Computed values

## hafnium silicate (No. 216), +2% biaxial strain in the (111) plane
CHGNet 0.3.0 (machine-learned potential) results
E<sub>strain</sub>: 5.706 meV atom⁻¹
mean biaxial stress (tension positive): 2.019 GPa